DFT results

gas-phase dissociative ionization e⁻ + ZrCp(NMe2)2 → Zr(NMe2)2 + Cp⁺ + 2 e⁻ by B2GP-PLYP-D3(BJ)//ωB97X-D3(BJ) (remark: not checked against measurements; a ground state's spin is unsure) => E<sub>th</sub> (thermochemical, 0 K) 12.83 eV